First-principles data

Within transition-state theory on HSE06-D3(BJ)//r2SCAN+rVV10, the reaction N-H* + HfCp2Me2 → N-Hf(C5H5)2Me* + CH4 (HfCp2Me2 = bis(cyclopentadienyl)dimethylhafnium) at a full inhibitor layer of acetic acid (bound by AcOH + NH2* → C2H3O2* + NH3; 4.3 per nm²) on amorphous Si3N4 surface with 4.3 NH2 nm⁻² and 4.3 NH nm⁻² (supercell area 1.16 nm², p_gas = 10 Pa) (remark: not checked against measurements; from a constrained structure, not a true saddle; its edge-sharing tetrahedra may be unusually reactive; one patch of a glass that a learned potential made; the slab has a lower form; with estimated vibrations) is found to have an activation energy of the reaction from the adsorbed state, from the local Arrhenius slope at 250 °C of 1.93 eV, a log10 of the surface reaction rate constant relative to the adsorbed state, k in s⁻¹, T = 250 °C of -7.7, a log10 of the reverse rate constant in s⁻¹ at 250 °C of 8.7 and a log10 of the fraction of impinging molecules that react at 250 °C of -17.9.

The reaction PhSH → SPh* + H* (by S-H scission, on the surface's metal atoms; PhSH = benzenethiol) on clean TiN(100) (supercell area 1.16 nm², p_gas = 10 Pa) was studied in transition-state theory on optB88-vdW//r2SCAN+rVV10 (remark: r2SCAN+rVV10 missed its lab check on sticking probabilities; a structure isn't fully relaxed; with estimated vibrations), where its activation energy of the reaction from the adsorbed state, from the local Arrhenius slope at 250 °C equals 0.27 eV, its log10 of the surface reaction rate constant relative to the adsorbed state, k in s⁻¹, T = 250 °C equals 10.0, its log10 of the reverse rate constant in s⁻¹ at 250 °C equals 3.6 and its log10 of the fraction of impinging molecules that react at 250 °C equals 0.0.